First-principles data

PBE+U predicts that Eu3Au4Sn4 (space group No. 217) has a mean atomic volume of 28.7 Å^3/atom. PBE+rVV10L gives 1T-rhodium ditelluride (+2.4% biaxial strain in the (0001) plane) a DOS within ~0.2 eV of EF of 0.575 states/eV per atom, an average Fermi velocity of 6.106 10⁵ m/s, an E_strain of 10.08 meV per atom and a mean biaxial stress (tension positive) of 2.656 GPa. PBE gives ZrGeO4 (space group Pmn21) a calculated density of 5.519 g/cm^3, an average nearest-neighbor distance of 1.962 angstrom, a lattice parameter a of 3.122 angstrom, a b of 9.409 angstrom, a length of lattice vector c of 4.667 angstrom and a mean Zr-site bond distance (CN = 6) of 2.096 angstrom. WC predicts that Ni2In-type CaH2 (space group P63/mmc) has a calculated Eg of 0.46 eV.